bare C54-TiSi2(001), etch step CH3Cl(g) → CH3 (on 1 Ti) + Cl (on 1 Ti) (CH3Cl breaking its C-Cl bond), 1.57 nm² surface cell / rev-vdW-DF2//r2SCAN+rVV10 (remark: not checked against measurements; the surface is metastable, as it has a lower form) / reaction energy from the separated reactants to the product: -2.44 eV
reaction IrCp(CO)2* + O* → IrCp(CO)* + CO2* on Ir(211) / rev-vdW-DF2 (remark: this method puts whole depositions too far uphill; a pose with a barely broken bond is lower) / reaction energy relative to isolated adsorbed species, without coadsorbate interactions: 0.54 eV
reaction MoH2Cp2* + H* → MoH2(Cp)* + CpH* on Si-terminated Mo3Si(110) / r2SCAN+rVV10//rev-vdW-DF2 (remark: this method puts whole depositions too far uphill) / reaction energy relative to isolated adsorbed species, without coadsorbate interactions: -1.67 eV
OH-terminated amorphous Al2O3 (7.2 OH nm⁻²), reaction Hthd → thd* + H* (by O-H scission; Hthd = 2,2,6,6-tetramethyl-3,5-heptanedione (enol)), 2.22 nm² supercell / r2SCAN+rVV10 (remark: not checked against measurements; one patch of a glass that a learned potential made; the slab has a lower form) / reaction energy from the separated reactants to the adsorbed products: -0.69 eV
(CH3)2NNH2(a) → CH3N(CH2)NH2(a) + H(a) on the W(110) facet / r2SCAN+rVV10//rev-vdW-DF2 (remark: not checked against measurements) / reaction energy relative to isolated adsorbed species, without coadsorbate interactions: -1.06 eV
the reaction H2* + Br* → HBr* + H* on Al-terminated Al3Ti(110) / RPBE//rev-vdW-DF2 (remark: not checked against measurements) / reaction energy relative to isolated adsorbed species, without coadsorbate interactions: 1.23 eV
the reaction (CH3)3CNH2* → (CH3)3CNH* + H* on Si-terminated tetragonal MoSi2(112) / optB88-vdW//rev-vdW-DF2 (remark: not checked against measurements) / reaction energy relative to isolated adsorbed species, without coadsorbate interactions: -0.45 eV
formation of SiH3SiH2* and HI* from Si2H6* and I* on the silicon-terminated TiSi(210) surface (indexed with b < c < a) / rev-vdW-DF2 (remark: not checked against measurements; an adsorbate has partly split) / reaction energy relative to isolated adsorbed species, without coadsorbate interactions: 0.86 eV
the reaction cyclo[CH2CH2CH2CH2CH]* → cyclo[CH2CH2CH2CHCH]* + H* on Mo(111) / optB88-vdW//rev-vdW-DF2 (remark: not checked against measurements) / reaction energy relative to isolated adsorbed species, without coadsorbate interactions: -0.53 eV
CHCHCCH2O(a) → CCHCCH2O(a) + H(a) on the Ru(10-11) facet / r2SCAN+rVV10//rev-vdW-DF2 (remark: not checked against measurements) / reaction energy relative to isolated adsorbed species, without coadsorbate interactions: -0.23 eV
reaction Ti(HN(CH3)2)(N(CH3)2)(NH)* → Ti(N(CH3)2)(NH)* + HN(CH3)2* on N/Ti-terminated TiN(100) / optB88-vdW//rev-vdW-DF2 (remark: this method puts whole depositions too far uphill) / reaction energy relative to isolated adsorbed species, without coadsorbate interactions: 0.10 eV
Si(110), with one H on each top Si atom, etch step (*Si)(*SiH)2SiF + F2(g) → (*Si)(*SiH)SiF2 + *SiHF (F2 breaking the Si-Si chain bond), 1.25 nm² cell / RPBE//r2SCAN+rVV10 (remark: not checked against measurements; the molecule's second half may instead land elsewhere or escape) / reaction energy from separated reactants to product: -5.89 eV